{"compound": "NiAl", "space_group": "Pm-3m", "system": "Zr on Al's site, rich limits set by the pure elements or spontaneous vacancies, ignoring other compounds", "method": "PBEsol on r²SCAN geometries", "remark": "not checked against measurements", "defect formation energy of dissolved Zr, Ni-rich chemical potentials, bulk Zr reference [eV]": -0.29, "defect formation energy of dissolved Zr, Al-rich chemical potentials, bulk Zr reference [eV]": 0.83}
{"compound": "Zr", "space_group": "P6_3/mmc, hexagonal", "system": "substitutional Ti dopant", "method": "DFT-r2SCAN", "remark": "not checked against measurements", "solution energy of Ti relative to bulk Ti [eV]": 0.21}
{"compound": "extra Cu atom in porous organosilicate dielectric (SiCOH) with 2 CH3 : 3 Si", "system": "q = 0, ensemble mean over amorphous models, lowest-energy site in each", "method": "HSE06 on r²SCAN geometries", "remark": "not checked against measurements; the glass is a bond-switching model", "insertion energy relative to an isolated Cu atom [eV]": 0.00}
{"compound": "porous organosilicate glass (SiCOH) with two methyl groups to three Si (modelled as Si27C18O45H54)", "system": "one Kr atom, at one cell's lowest site, centred 2.71 Å from the nearest atom of the undisturbed glass, closest contact Kr to H 3.07 Å", "method": "r²SCAN+rVV10", "remark": "not checked against measurements; the glass is a bond-switching model", "solution energy (relative to the free gas, negative if bound) [eV]": -0.22, "vibrational zero-point contribution to the solution energy E_sol [eV]": 0.01}
{"compound": "ScAl", "space_group": "Pm-3m, cubic", "system": "O trapped at a vacancy of Sc, 2 Al and 3 Sc around O, counting Sc vacancy formation relative to pure Sc, O supplied by H2O with loss of H2", "method": "PBEsol on rescaled r²SCAN geometries", "remark": "not checked against measurements; a site further from the vacancy may bind it more", "dissolution energy neglecting zero-point vibrations [eV]": -0.72, "ΔE_sol (with r2SCAN ZPE correction) [eV]": -0.94}
{"compound": "K_i in amorphous Y2O3", "system": "charge state +1, EF at midgap, averaged over the lowest-energy site of each cell", "method": "r²SCAN+rVV10 on r²SCAN geometries", "remark": "not checked against measurements; a learned potential made the glass; the glass settled further in some cells", "solution energy relative to bulk K [eV]": -0.96, "insertion energy relative to an isolated K atom [eV]": -1.88}
{"compound": "glassy Si4O5N2", "system": "one He atom, deepest energy well in a single cell, centered 2.86 Å from the closest atom of the undisturbed matrix, with a closest contact of 2.87 Å between He and O", "method": "rev-vdW-DF2 on r²SCAN+rVV10 geometries", "remark": "not checked against measurements; a learned potential made the glass", "solution energy (relative to the free gas, negative if bound) [eV]": -0.05}
{"compound": "TiAl3", "space_group": "I4/mmm, tetragonal", "system": "substitutional Mn on the Al site, energetically preferred site among the inequivalent ones", "method": "DFT-r2SCAN", "remark": "not checked against measurements", "solution energy of Mn relative to bulk Mn and bulk Al [eV]": 0.71}
{"compound": "NiSi", "space_group": "Pnma, orthorhombic", "system": "substitutional Zn on the Si site", "method": "RPBE on r²SCAN geometries", "remark": "not checked against measurements", "solution energy of Zn relative to bulk Zn and bulk Si [eV]": 0.47}
{"compound": "IrAl", "space_group": "Pm-3m, cubic", "system": "F trapped at a vacancy of Ir, F uptake from HF with H2 evolution, at a site bordered by 6 Al, counting the cost of creating the vacancy by moving one Ir to its elemental phase", "method": "RPBE on rescaled r²SCAN geometries", "remark": "not checked against measurements; the real crystal is probably full of vacancies, unlike this ideal one", "dissolution energy neglecting zero-point vibrations [eV]": 2.03, "ΔE_sol (with r2SCAN ZPE correction) [eV]": 1.96}
{"compound": "Ti2CN", "space_group": "I4_1/amd, tetragonal", "system": "Co interstitial defect, alloy with ordered site occupancies", "method": "DFT-r2SCAN", "remark": "not checked against measurements", "solution energy of Co relative to bulk Co [eV]": 5.56}
{"compound": "TiC", "space_group": "Fm-3m", "system": "Ru on Ti's site, rich limits set by the pure elements or spontaneous vacancies, ignoring other compounds", "method": "PBEsol on r²SCAN geometries", "remark": "not checked against measurements", "defect formation energy of dissolved Ru, Ti-rich chemical potentials, bulk Ru reference [eV]": 1.95, "defect formation energy of dissolved Ru, C-rich chemical potentials, bulk Ru reference [eV]": 1.28}